Within PET-MAD-S 1.6 (machine-learned potential), Au2 Hf1 S4 Zn1 (I-42m, No. 121) (remark: without LO-TO splitting) is found to have a highest optical phonon frequency at Γ of 372 cm-1.